Formula; Space group; Case; Functional; Remark; Surface formation energy [J/m²]; experiment
rhombohedral BaSrNF; R3m, no. 160; (112̄0) facet, 7.7 Å film; PBE; -; 0.62; -
monoclinic Sr₂MgB₂O₆; C2/m, no. 12; (100) facet, 4.0 Å film; PBE; -; 0.94; -
D019 WCo₃; -; (0001) facet, 8.2 Å film; PET-OMat-S (machine-learned potential); -; 2.63; -
fluorite-type NiSi₂; -; (111) facet, 15.5 Å film; LDA; -; 1.28; -
hcp Al; P63/mmc; (10-10) surface, 4.9 Å film; PBE; -; 0.75; Al (Fm-3m): mean surface energy = 0.98 J/m² (crystal-vapor)
monoclinic TaNbC₂; C2/m, no. 12; (010) facet, 9.5 Å film; PBE; -; 3.11; -
orthorhombic Pb₂ZrTiO₆; Amm2, no. 38; (010) facet, 12.0 Å film; MACE-MPA-0+D3(BJ) (machine-learned potential); -; 1.01; -
trigonal PtSeTe; P3m1, no. 156; (112̄0) facet, 7.8 Å film; PET-OMAD-S (machine-learned potential); -; 0.99; -
trigonal KTlCl₂; P3̄m1, no. 164; (101̄0) facet, 11.2 Å film; PET-OMAD-S (machine-learned potential); -; 0.15; -
hcp Rh; P6₃/mmc, no. 194; (0001) facet, 8.7 Å film; MEAM (force field); -; 2.53; -
orthorhombic TaNb₂CN₂; Imm2, no. 44; (010) facet, 8.8 Å film; PBE; doubtful: it includes the strain energy of another functional's geometry; 1.32; -
tetragonal Ta₂VC₃; I4/mmm, no. 139; (110) facet, 8.8 Å film; PBE; -; 1.43; -
trigonal NiCuAl; P3m1, no. 156; (112̄0) facet, 4.0 Å film; MACE-MPA-0 (machine-learned potential); -; 1.47; -
rutile MgF₂; -; (001) facet, 6.2 Å film; WC; doubtful: it includes the strain energy of another functional's geometry; 0.92; -
trigonal Sn₂Si₃C₄Ge; P3m1, no. 156; (112̄0) facet, 6.9 Å film; PBEsol; doubtful: it includes the strain energy of another functional's geometry; 1.28; -
matlockite (PbFCl); -; (100) facet, 8.1 Å film; PBE; -; 0.24; -
rock-salt PbTe; Fm-3m; (001) surface, 16.1 Å film; r2SCAN; -; 0.22; -
trigonal Cu₂InAlO₄; P3̄m1, no. 164; (101̄0) facet, 10.6 Å film; r²SCAN+D3(BJ)-ATM; doubtful: it includes the strain energy of another functional's geometry; 0.75; -
rhombohedral MgCu₃; R3̄m, no. 166; (112̄0) facet, 5.4 Å film; revPBE; doubtful: it includes the strain energy of another functional's geometry; 1.12; -
scheelite ZrGeO₄; -; (001) facet, 10.5 Å film; BLYP; doubtful: it includes the strain energy of another functional's geometry; 0.53; -
bcc Fe; -; (110) facet, 13.8 Å film; PBEsol; -; 2.88; Fe (Im-3m): mean surface energy = 2.1 J/m² (generally measured just below the melting point)
FeNiB; Fmmm; (110) surface, 3.6 Å film; PBEsol; -; 2.73; -
monoclinic LiAg₂; P2/m, no. 10; (001) facet, 13.5 Å film; PBE; doubtful: it includes the strain energy of another functional's geometry; 0.59; -
orthorhombic Ru₂Si; Pnma, no. 62; (001) facet, 11.1 Å film; PET-OMAD-S (machine-learned potential); -; 2.56; -